Computed values

PBEsol run on HgZn2S3 (space group P2_1, No. 4), (110) facet, 3.8 Å film finished: electron affinity χ = 3.69 eV
r2SCAN run on BaSr5O6 (space group C2/m, No. 12), (010) facet, 5.5 Å film finished: electron affinity χ = 1.60 eV
HISS+SOC run on Ba2Zn2O2SeTe (space group P3m1), (11-20) surface, 6.3 Å film finished: electron affinity χ = 1.76 eV
PBEsol run on HfSn2S3Se3, sheet (remark: doubtful) finished: electron affinity χ = 5.52 eV
HSE06+D3(BJ) run on MoReS4 (space group Pm, No. 6), nanosheet, 2 layers (remark: doubtful) finished: electron affinity χ = 4.34 eV
TASK run on BeZnSe2 (space group Pmc2_1, No. 26), (010) facet, 6.6 Å film finished: electron affinity χ = 2.02 eV
PBEsol run on RaCoO6At (space group P312), (11-20) surface, 10.4 Å film finished: electron affinity χ = 5.34 eV
HSE06 run on CuInS2 (space group Pna2_1, No. 33), (010) facet, 15.5 Å film finished: electron affinity χ = 4.20 eV [experimental value: CuInS2 (chalcopyrite, I-42d): electron affinity 4.04 eV]